monoclinic MnAu3Cd (P21/m, #11) was studied in DFT-r2SCAN, where its mean distance between the cadmium site and the 12 closest atoms equals 2.935 Å.